compound	symmetry	system	measured	method	result
hexagonal ordered Au₂Ge₁.₅Si₁.₅	P6̄m2	-	-	SevenNet-l3i5 (machine-learned potential)	lowest zone-centre optic mode frequency (negative when imaginary) -98.77 1/cm
Y2Al3B3N8	Pm	-	-	PET-OMat-S+D3(BJ) (machine-learned potential)	lowest zone-centre optic mode frequency (negative when imaginary) -387.7 1/cm
trigonal ordered Ge₀.₇₅Si₀.₂₅	P3m1	(0001) biaxial strain, ε = +2.4%	-	r2SCAN	lowest zone-centre optic mode frequency (negative when imaginary) 54.76 1/cm
orthorhombic ordered Ba₀.₅Sr₀.₅ZrO₃	Amm2	-	-	SevenNet-0+D3(BJ) (machine-learned potential)	lowest zone-centre optic mode frequency (negative when imaginary) -29.44 1/cm
tetragonal intermetallic RuIr	P4/mmm	(001) biaxial strain, ε = +2.25%	-	PBEsol	lowest zone-centre optic mode frequency (negative when imaginary) 148.6 1/cm
orthorhombic V₂O₅	Pmmn	at 1 GPa	V2O5 (Pmmn) at ambient pressure: electronic permittivity 4, refractive index 2.42	r²SCAN+D3(BJ)-ATM	lowest zone-centre optic mode frequency (negative when imaginary) 63.21 1/cm; orientationally averaged electronic relative permittivity ε_r,∞ 5.277; n_avg (long-wavelength limit, mean over directions) 2.297
tetragonal intermetallic Fe₅Co₄Ni	P4/mmm	-	-	MACE-MPA-0 (machine-learned potential)	lowest zone-centre optic mode frequency (negative when imaginary) 89.85 1/cm
InTe	Fm-3m	+1% biaxial strain in the (001) plane	-	SevenNet-0 (machine-learned potential)	lowest zone-centre optic mode frequency (negative when imaginary) 37.16 1/cm
trigonal ordered Ge₀.₂₅Si₀.₇₅	P3m1	-	-	PET-OMat-S (machine-learned potential)	lowest zone-centre optic mode frequency (negative when imaginary) 92.58 1/cm
hexagonal strontium copper phosphide (SrCuP)	P6₃/mmc	-	-	vdW-DF2	lowest zone-centre optic mode frequency (negative when imaginary) 89.53 1/cm
trigonal TiAsCl	P3m1	(0001) biaxial strain, ε = +0.5%	-	LDA	lowest zone-centre optic mode frequency (negative when imaginary) 152.7 1/cm
tetragonal ordered Al₀.₅Sc₀.₂₅In₀.₂₅N	I4̄m2	-	-	PET-MAD-S 1.6+D3(BJ) (machine-learned potential)	lowest zone-centre optic mode frequency (negative when imaginary) -99.04 1/cm